DFT results

amorphous In-Ga-Zn-O (In:Ga:Zn = 5:1:6), O atom (neighbours Zn at 2.00 Å (which has 4 O), In at 2.09 Å (4 O), Zn at 2.11 Å (4 O), In at 2.30 Å (6 O); 2.69 Å from the defect) at an O vacancy (charge +2; the missing O was bonded to 2 In and 2 Zn; nearest metals Zn at 2.1 Å, In at 2.2 Å, In at 2.3 Å, Zn at 2.4 Å and Zn at 3.2 Å) by r²SCAN ΔSCF (remark: not checked against measurements; a learned potential made the glass; without the cell's charged background, about 0.2 eV higher per unit of positive charge) → oxygen 1s core-level binding energy minus its mean value in the film without defects 0.56 eV